Calculated properties

Calculations on LaYCu2O2S2 (P4mm) with r²SCAN yield a maximum phonon frequency of 596 cm^-1, a highest zone-centre LO frequency of 578 cm^-1, an average phonon frequency of 220 cm^-1, a Debye temperature from the mean phonon frequency of 423 K, a largest gap in the phonon spectrum of 10 cm^-1 and a zero-point vibrational energy of 41.0 meV/atom.
Calculations on orthorhombic TlMoO6P (#70) with r²SCAN yield a maximum phonon frequency of 1168 cm^-1, a highest zone-centre LO frequency of 1168 cm^-1, an average phonon frequency of 425 cm^-1, a Debye temperature from the mean phonon frequency of 816 K, a largest gap in the phonon spectrum of 256 cm^-1 and a zero-point vibrational energy of 79.1 meV/atom.
With r2SCAN+rVV10, we obtain for hexagonal Sc2SbTe (#194) a maximum phonon frequency of 234 cm^-1, an average phonon frequency of 151 cm^-1, a Debye temperature from the mean phonon frequency of 290 K, a largest gap in the phonon spectrum of 29 cm^-1, a zero-point vibrational energy of 28.1 meV/atom and a specific heat cv at 298 K of 0.280 J g⁻¹ K⁻¹.
Calculations on Ba3AgUS6 (R-3c) with r2SCAN+rVV10 yield a maximum phonon frequency of 355 cm^-1, an average phonon frequency of 147 cm^-1, a Debye temperature from the mean phonon frequency of 282 K, a largest gap in the phonon spectrum of 43 cm^-1, a zero-point vibrational energy of 27.4 meV/atom and a specific heat cv at 298 K of 0.273 J g⁻¹ K⁻¹.
Calculations on InWO4 (Cmmm) with r2SCAN+U yield a maximum phonon frequency of 845 cm^-1, an average phonon frequency of 367 cm^-1, a Debye temperature from the mean phonon frequency of 705 K, a largest gap in the phonon spectrum of 0 cm^-1, a zero-point vibrational energy of 68.3 meV/atom and a specific heat cv at 298 K of 0.311 J g⁻¹ K⁻¹.
Calculations on hexagonal MnHo6Te2 (#189) with r2SCAN+rVV10 yield a maximum phonon frequency of 216 cm^-1, an average phonon frequency of 101 cm^-1, a Debye temperature from the mean phonon frequency of 194 K, a largest gap in the phonon spectrum of 56 cm^-1, a zero-point vibrational energy of 18.8 meV/atom and a specific heat cv at 298 K of 0.169 J g⁻¹ K⁻¹.
Calculations on rhombohedral PrRbS2 (#166) with r2SCAN+rVV10 yield a maximum phonon frequency of 286 cm^-1, a highest zone-centre LO frequency of 286 cm^-1, an average phonon frequency of 152 cm^-1, a Debye temperature from the mean phonon frequency of 291 K, a largest gap in the phonon spectrum of 19 cm^-1 and a zero-point vibrational energy of 28.2 meV/atom.
Calculations on skutterudite CoP3 with r²SCAN (remark: may be too low, without LO-TO splitting) yield a maximum phonon frequency of 487 cm^-1.
With r²SCAN, we obtain for rhombohedral MoTiC2 (#160) a maximum phonon frequency of 739 cm^-1, an average phonon frequency of 452 cm^-1, a Debye temperature from the mean phonon frequency of 867 K, a largest gap in the phonon spectrum of 92 cm^-1, a zero-point vibrational energy of 84.0 meV/atom and a specific heat cv at 298 K of 0.402 J g⁻¹ K⁻¹.
With r²SCAN, we obtain for rhombohedral NbTa3Li4O12 (#146) a maximum phonon frequency of 911 cm^-1, an average phonon frequency of 374 cm^-1, a Debye temperature from the mean phonon frequency of 717 K, a largest gap in the phonon spectrum of 167 cm^-1, a zero-point vibrational energy of 69.5 meV/atom and a specific heat cv at 298 K of 0.440 J g⁻¹ K⁻¹.
Calculations on hexagonal Hf (#194) with r²SCAN yield a maximum phonon frequency of 133 cm^-1, an average phonon frequency of 94 cm^-1, a Debye temperature from the mean phonon frequency of 181 K, a largest gap in the phonon spectrum of 0 cm^-1, a zero-point vibrational energy of 17.6 meV/atom and a specific heat cv at 298 K of 0.137 J g⁻¹ K⁻¹. Experimentally, Hf (hex, P63/mmc) has a Debye temperature of 252 K.
Calculations on orthorhombic AgNa2As (#63) with r²SCAN yield a maximum phonon frequency of 255 cm^-1, a highest zone-centre LO frequency of 255 cm^-1, an average phonon frequency of 127 cm^-1, a Debye temperature from the mean phonon frequency of 244 K, a largest gap in the phonon spectrum of 0 cm^-1 and a zero-point vibrational energy of 23.6 meV/atom.
With r2SCAN+U, we obtain for orthorhombic Fe2MgO5 (#63) (remark: may be too low, without LO-TO splitting) a maximum phonon frequency of 727 cm^-1.
Calculations on orthorhombic Ni4TbSi (#65) with r²SCAN yield a maximum phonon frequency of 402 cm^-1, an average phonon frequency of 198 cm^-1, a Debye temperature from the mean phonon frequency of 380 K, a largest gap in the phonon spectrum of 48 cm^-1, a zero-point vibrational energy of 36.9 meV/atom and a specific heat cv at 298 K of 0.325 J g⁻¹ K⁻¹.
With r²SCAN, we obtain for monoclinic NbSr3O6 (#14) (remark: has imaginary modes; may be too low, without LO-TO splitting) a maximum phonon frequency of 715 cm^-1.
With r²SCAN, we obtain for cubic Ag4SO4Te (#198) a maximum phonon frequency of 1140 cm^-1, a highest zone-centre LO frequency of 1140 cm^-1, an average phonon frequency of 298 cm^-1, a Debye temperature from the mean phonon frequency of 572 K, a largest gap in the phonon spectrum of 339 cm^-1 and a zero-point vibrational energy of 55.5 meV/atom.
Calculations on Sc2GeS4 (Pnma) with r²SCAN yield a maximum phonon frequency of 387 cm^-1, a highest zone-centre LO frequency of 387 cm^-1, an average phonon frequency of 206 cm^-1, a Debye temperature from the mean phonon frequency of 395 K, a largest gap in the phonon spectrum of 0 cm^-1 and a zero-point vibrational energy of 38.3 meV/atom.
With r²SCAN, we obtain for K3Cr11S18 (C2/m) a maximum phonon frequency of 399 cm^-1, a highest zone-centre LO frequency of 395 cm^-1, an average phonon frequency of 237 cm^-1, a Debye temperature from the mean phonon frequency of 456 K, a largest gap in the phonon spectrum of 0 cm^-1 and a zero-point vibrational energy of 44.2 meV/atom.
Calculations on Nb3Al2C (P4132) with r²SCAN yield a maximum phonon frequency of 670 cm^-1, an average phonon frequency of 290 cm^-1, a Debye temperature from the mean phonon frequency of 555 K, a largest gap in the phonon spectrum of 173 cm^-1, a zero-point vibrational energy of 53.8 meV/atom and a specific heat cv at 298 K of 0.363 J g⁻¹ K⁻¹.
Calculations on tetragonal MnCoMg6O8 (#123) with r2SCAN+U yield a maximum phonon frequency of 654 cm^-1, a highest zone-centre LO frequency of 652 cm^-1, an average phonon frequency of 365 cm^-1, a Debye temperature from the mean phonon frequency of 701 K, a largest gap in the phonon spectrum of 11 cm^-1 and a zero-point vibrational energy of 67.9 meV/atom.
Calculations on Fe7Co (Im-3m) with r²SCAN yield a maximum phonon frequency of 315 cm^-1, an average phonon frequency of 225 cm^-1, a Debye temperature from the mean phonon frequency of 431 K, a largest gap in the phonon spectrum of 0 cm^-1, a zero-point vibrational energy of 41.8 meV/atom and a specific heat cv at 298 K of 0.400 J g⁻¹ K⁻¹.
Calculations on AgAlSnSe4 (I-4) with r2SCAN+rVV10 yield a maximum phonon frequency of 382 cm^-1, a highest zone-centre LO frequency of 382 cm^-1, an average phonon frequency of 157 cm^-1, a Debye temperature from the mean phonon frequency of 302 K, a largest gap in the phonon spectrum of 47 cm^-1 and a zero-point vibrational energy of 29.3 meV/atom.
Calculations on monoclinic Cr5CsSe8 (#12) with r²SCAN (remark: may be too low, without LO-TO splitting) yield a maximum phonon frequency of 293 cm^-1.
Calculations on Na2Te (Fm-3m) with r2SCAN+rVV10 yield a maximum phonon frequency of 207 cm^-1, a highest zone-centre LO frequency of 190 cm^-1, an average phonon frequency of 124 cm^-1, a Debye temperature from the mean phonon frequency of 238 K, a largest gap in the phonon spectrum of 17 cm^-1 and a zero-point vibrational energy of 23.1 meV/atom.
Calculations on trigonal SnNiTeO6 (#163) with r2SCAN+U yield a maximum phonon frequency of 763 cm^-1, an average phonon frequency of 399 cm^-1, a Debye temperature from the mean phonon frequency of 765 K, a largest gap in the phonon spectrum of 24 cm^-1, a zero-point vibrational energy of 74.2 meV/atom and a specific heat cv at 298 K of 0.407 J g⁻¹ K⁻¹.
Calculations on orthorhombic Ga6La4O15 (#46) with r²SCAN yield a maximum phonon frequency of 761 cm^-1, a highest zone-centre LO frequency of 761 cm^-1, an average phonon frequency of 336 cm^-1, a Debye temperature from the mean phonon frequency of 644 K, a largest gap in the phonon spectrum of 13 cm^-1 and a zero-point vibrational energy of 62.4 meV/atom.
Calculations on orthorhombic MnTbO3 (#62) with r2SCAN+U yield a maximum phonon frequency of 667 cm^-1, a highest zone-centre LO frequency of 667 cm^-1, an average phonon frequency of 335 cm^-1, a Debye temperature from the mean phonon frequency of 642 K, a largest gap in the phonon spectrum of 0 cm^-1 and a zero-point vibrational energy of 62.3 meV/atom.
Calculations on Nb3Bi (Pm-3n) with r²SCAN yield a maximum phonon frequency of 237 cm^-1, an average phonon frequency of 157 cm^-1, a Debye temperature from the mean phonon frequency of 301 K, a largest gap in the phonon spectrum of 0 cm^-1, a zero-point vibrational energy of 29.1 meV/atom and a specific heat cv at 298 K of 0.194 J g⁻¹ K⁻¹.
With r²SCAN, we obtain for orthorhombic MgTeO4 (#65) a maximum phonon frequency of 876 cm^-1, a highest zone-centre LO frequency of 876 cm^-1, an average phonon frequency of 417 cm^-1, a Debye temperature from the mean phonon frequency of 800 K, a largest gap in the phonon spectrum of 13 cm^-1 and a zero-point vibrational energy of 77.5 meV/atom.
Calculations on InZr2C MAX phase with r²SCAN yield a maximum phonon frequency of 582 cm^-1, an average phonon frequency of 257 cm^-1, a Debye temperature from the mean phonon frequency of 493 K, a largest gap in the phonon spectrum of 219 cm^-1, a zero-point vibrational energy of 47.8 meV/atom and a specific heat cv at 298 K of 0.275 J g⁻¹ K⁻¹.
Calculations on monoclinic Ta2CoMg2O8 (#15) with r2SCAN+U yield a maximum phonon frequency of 865 cm^-1, an average phonon frequency of 380 cm^-1, a Debye temperature from the mean phonon frequency of 730 K, a largest gap in the phonon spectrum of 0 cm^-1, a zero-point vibrational energy of 70.8 meV/atom and a specific heat cv at 298 K of 0.404 J g⁻¹ K⁻¹.
With r2SCAN+rVV10, we obtain for YSbSe3 (P21/m) a maximum phonon frequency of 230 cm^-1, a highest zone-centre LO frequency of 230 cm^-1, an average phonon frequency of 127 cm^-1, a Debye temperature from the mean phonon frequency of 244 K, a largest gap in the phonon spectrum of 0 cm^-1 and a zero-point vibrational energy of 23.7 meV/atom.